DFT results

1. amorphous La0.8Zr0.2O0.97N0.42 on GaN: r2SCAN with hybrid band edges (remark: a learned potential made the glass) valence-band offset (GaN minus La$_{0.8}$Zr$_{0.2}$O$_{0.97}$N$_{0.42}$) -0.922 eV
2. crystalline AgTa electrode on Al$_2$O$_3$, with 7 interfacial O atoms per nm²: r2SCAN with HSE06 band edges (remark: a learned potential made the glass; doubtful) p-SBH 3.991 eV
3. GaN covered by Si$_{0.9}$P$_{0.1}$O$_{1.76}$N$_{0.2}$: r2SCAN with hybrid band edges (remark: a learned potential made the glass) valence-band offset (GaN minus Si$_{0.9}$P$_{0.1}$O$_{1.76}$N$_{0.2}$) 1.68 eV
4. crystalline Ti on amorphous HfO2 with 2 O/nm² between them: r2SCAN with HSE06 band edges (remark: a learned potential made the glass; doubtful) p-SBH 4.40 eV
5. crystalline RhW electrode on HfO$_2$, with 2 interfacial O atoms per nm²: r2SCAN with HSE06 band edges (remark: a learned potential made the glass; doubtful) p-SBH 3.429 eV
6. Mo$_3$Re electrode on SiO$_2$: r2SCAN with HSE06 band edges (remark: a learned potential made the glass; doubtful) p-SBH 5.204 eV
7. GaN covered by B$_{0.7}$Hf$_{0.3}$O$_{1.65}$: r2SCAN with hybrid band edges (remark: a learned potential made the glass) valence-band offset (GaN minus B$_{0.7}$Hf$_{0.3}$O$_{1.65}$) 1.821 eV
8. largely disordered Be$_3$Ni electrode on ZrO$_2$, with 4.5 interfacial O atoms per nm²: r2SCAN with HSE06 band edges (remark: a learned potential made the glass; doubtful) p-SBH 4.164 eV